First-principles data

(0 1 0) Al3 Pd5 surface in Pbam
functional: r²SCAN
E_surf: 1.76 J m-2

(1 1 1) Ni4 Zn1 Zr1 surface in F-43m, ISPIN = 1
functional: r²SCAN
E_surf: 2.14 J m-2

(1 3 1) Ga1 N2 Zr4 surface in Cmcm
functional: r²SCAN
E_surf: 1.93 J m-2

(0001) Gd6 Ir1 O12 surface in R-3
functional: r²SCAN
E_surf: 0.87 J m-2

(0 0 1) Ag1 Al1 Mg2 Se4 surface in I-42m
functional: r²SCAN
E_surf: 0.65 J m-2

(10-11) Ca3 Ir1 Na1 O6 surface in R-3c
functional: r²SCAN
remark: may be polar
E_surf: 1.23 J m-2

(1 3 0) C4 O4 Ru1 surface in Ibam
functional: r²SCAN+rVV10
E_surf: 0.10 J m-2

(1 1 0) Hf1 Mo1 O4 surface in Cmmm
functional: r²SCAN
E_surf: 1.39 J m-2

(30-31) WC-type MoN surface
functional: r²SCAN
E_surf: 1.84 J m-2

(1 0 0) Bi1 C1 Sc3 surface in Pm-3m
functional: r²SCAN
E_surf: 0.98 J m-2

(1 0 0) Cu1 Ge2 Hf2 surface in P4/mbm
functional: r²SCAN
E_surf: 1.37 J m-2

LaBiO2I2 in P4mm, (001) surface
functional: r²SCAN+D4
E_surf: 0.12 J m-2

S in Pnnm, (110) surface
functional: r²SCAN+rVV10
E_surf: 0.13 J m-2

(0001) Ge1 In1 Te3 surface in R-3
functional: r²SCAN
E_surf: 0.04 J m-2

(1 1 0) Mn1 Ti3 surface in Fm-3m
functional: r²SCAN
E_surf: 1.91 J m-2

(2 1 0) Cl6 H6 S2 Sn1 surface in P213
functional: r²SCAN+rVV10
remark: perhaps lowered by a distortion
E_surf: 0.20 J m-2

(3 1 1) Al4 Cu1 In1 S8 surface in F-43m
functional: r²SCAN
remark: may be polar
E_surf: 0.68 J m-2

(1 1 0) Ca1 Fe1 O6 Sr1 Ta1 surface in P21
functional: r²SCAN
E_surf: 1.29 J m-2

ZrRhCu2 in Pmmn, (012) surface
functional: r²SCAN+rVV10
E_surf: 2.08 J m-2

(1 5 0) Sn4 Sr1 surface in Cmcm
functional: r²SCAN
E_surf: 0.40 J m-2

(0 0 1) Br1 Cl5 Ir2 surface in Cm
functional: r²SCAN
E_surf: 0.03 J m-2

(2 0 1) Bi1 O1 S1 surface in Cmce
functional: r²SCAN+rVV10
remark: perhaps lowered by a distortion
E_surf: 0.56 J m-2

(1 1 1) Ca2 Ge4 Ir4 Y1 surface in I-42m
functional: r²SCAN
E_surf: 1.48 J m-2

(1 0 5) Ag5 Al2 Mg1 surface in Immm
functional: r²SCAN
remark: perhaps lowered by a distortion
E_surf: 0.71 J m-2